DFT results

r2SCAN run on Mg4P6N12Te (space group P6_3mc, hexagonal) finished: V/N = 14.2 Å^3/atom